PBEsol predicts that IrCo2Al (P4/mmm, No. 123) has a bulk modulus of 245 GPa.
PBEsol gives V3Cu2 (I4/mmm, No. 139) a bulk modulus of 191 GPa.
PBEsol gives FeSeS (P2_13, No. 198) a bulk modulus of 162 GPa.
PBEsol gives Sr2CaAg3 (P-3m1, No. 164) a bulk modulus of 36 GPa.
PBEsol predicts that Mg3HfZr2N6 (C2/m, No. 12) has a bulk modulus of 191 GPa.
MACE-MPA-0 (machine-learned potential) predicts that BaRuPtO6 (P312) has a bulk modulus of 85 GPa.
MACE-MPA-0 (machine-learned potential) predicts that Ba4SbTe2Cl (I4/mmm, No. 139) has a bulk modulus of 25 GPa.
PBEsol predicts that CsCdBiBr6 (P312, No. 149) has a bulk modulus of 12 GPa.